Computed values

ZnInGaO4 (R3m), point defect Hf_Ga, orientationally averaged, ordered configuration, +1 charge state, without scattering by free carriers / HSE06 (partly with r2SCAN force constants) + T-matrix and Boltzmann transport (remark: the same calculation in r2SCAN missed its lab check on dopants that give free carriers; the defect's scattering is probably a little low; the real, disordered material conducts heat much less well) / defect concentration nd that lowers κL by 10% at 300 K: 5.7e+19 cm^-3
dried amorphous SiO2 surface with strained, exposed Si and a free OH density of 1.4 nm⁻², I atom (in HI2Si; bonded to Si; one of 2 alike) of reacted SiH2I2 (split into HI2Si (on O) and H (on Si)), surface coverage 0.69 nm⁻² / r2SCAN on r2SCAN+rVV10 geometries (remark: one small patch, and a learned potential made the glass; the surface is metastable, as it has a lower form; other products may be lower) / initial-state Bader charge of I (no core hole): -0.56 e / atoms-in-molecules (AIM) charge on I with the core vacancy present and its charge counted: 0.13 e / screening electrons gained by the adsorbate with the core hole (Bader count, which overstates charge transfer): 0.10